RhBi3 in Pnma / r2SCAN+D4 / ΔHf -0.12 eV/atom